Task: estimate the DFT-PBEsol result for Mg4Na2Cs2As3P (I4mm) (at 8 GPa).
Answer: calculated direct band gap 1.045 eV